DFT results

HSE06 predicts that Ag2SiS3 (space group Cc) has a calculated band gap Eg of 2.65 eV.